First-principles data

At the HSE level, a neutral Al_{Ta} center (site 1 of 3) in AlCrTa₆C₄ (P6̄m2, hexagonal) (48-atom host supercell, chemical potentials taken from the elemental phases) (remark: doubtful: it includes the strain energy of another functional's geometry) shows an energy of formation of 2.2 eV.

At the TM level, a neutral Ca_{Sn} center in SnInPd₄Ca₂ (P3̄m1, trigonal) (32-atom host supercell, chemical potentials taken from the elemental phases) (remark: doubtful: it includes the strain energy of another functional's geometry) shows an energy of formation of 1.2 eV.

According to DFT-LDA, a neutral S_{Se} center (next to 4 Zn) in Zn₄Mg₂S₃Se₃ (Cm, monoclinic) (48-atom host supercell, chemical potentials taken from the elemental phases) (remark: doubtful: it includes the strain energy of another functional's geometry) has an energy of formation of -0.3 eV.

According to GGA-PBEsol, a neutral Liᵢ center in TiNa₂F₆ (P3̄1m, trigonal) (27-atom host supercell, chemical potentials taken from the elemental phases) has an energy of formation of -1.5 eV.

At the GGA-PBEsol level, a neutral V_{Nb} center (site 1 of 2) in TiNb₂HfO₈ (Pmm2, orthorhombic) (24-atom host supercell, chemical potentials taken from the elemental phases) shows an energy of formation of 4.5 eV.

According to PET-MAD-S 1.6 (machine-learned potential), a neutral v_{Ti} center (15-fold site) in V₇Ti₆ (R3̄m, rhombohedral) (supercell of 52 atoms, under vanadium-rich conditions) has an energy of formation of 3.1 eV.

At the r²SCAN+SOC level, a neutral Hᵢ center in GaHf₃N (Cmcm, orthorhombic) (30-atom host supercell, chemical potentials taken from the elemental phases) (remark: doubtful: it includes the strain energy of another functional's geometry) shows an energy of formation of -0.6 eV.

According to WC, a neutral V_{O} center (next to 1 B and 1 P) in stillwellite-type SrBPO₅ (24-atom host supercell, chemical potentials taken from the elemental phases) (remark: doubtful: it includes the strain energy of another functional's geometry) has an energy of formation of 4.8 eV.

According to HSE, a neutral C interstitial in YTa2N4 (Cmcm) (42-atom cell, from the pure elements) (remark: doubtful: it includes the strain energy of another functional's geometry) has an energy of formation of 2.5 eV.

At the HSE level, a neutral Sb-on-In antisite (next to 4 Au, 3 In and 3 Sn) in Au4In4Sn3Sb (P1) (36-atom cell, from the pure elements) (remark: doubtful: it includes the strain energy of another functional's geometry) shows an energy of formation of 0.6 eV.

According to SOGGA, a neutral Al-on-Ga antisite (site 5 of 5) in Ga5AlAs3Sb3 (Pm) (24-atom cell, from the pure elements) (remark: doubtful: it includes the strain energy of another functional's geometry) has an energy of formation of 0.0 eV.

According to GGA-PBEsol, a neutral Mn_{Pt} center (4-fold site) in Al₄Pt₃MnY₂ (P4̄m2, tetragonal) (30-atom host supercell, chemical potentials taken from the elemental phases) (remark: doubtful: it relaxed to a cell whose proportions differ from the given one's by over 8%) has an energy of formation of 2.6 eV.